{"formula": "Mo native oxide, modeled as a-MoO3 with 4.1 OH/nm²", "case": "reaction [C4H9S]* + HfCl4 → Cl* + [C4H9S]HfCl3 at a full inhibitor layer of butanethiol (bound by BuSH + OH* → C4H9S* + H2O; 4.1 per nm²), surface cell area 1.46 nm²", "xc": "r2SCAN+rVV10", "remark": "not checked against measurements; one patch of a glass that a learned potential made; the separated products may be too high", "reaction energy (from the separated reactants to the separated products) [eV]": 0.95}
{"formula": "amorphous Al2O3 with 7.2×10¹⁴ OH/cm²", "case": "reaction PH2(tBu) → PH(tBu)* + H* (PH2(tBu) = (tert-butyl)phosphine), surface cell area 1.11 nm²", "xc": "rev-vdW-DF2//r2SCAN+rVV10", "remark": "r2SCAN+rVV10 missed its lab check on barriers; one patch of a glass that a learned potential made; the slab has a lower form", "activation barrier (from the adsorbed state) [eV]": 2.42, "transition-state energy (relative to the separated reactants) [eV]": 1.56}